DFT results

We ran LDA on neutral v_O in AgNO3 (R-3c) (30-atom host supercell) and found that its theoretical widest gap near the Fermi level is 1.875 eV and its theoretical gap between filled and empty levels is 1.875 eV. We ran LDA on In2GaP2As (Cm) and found that its theoretical widest gap near the Fermi level is 0.201 eV and its theoretical gap between filled and empty levels is 0.201 eV.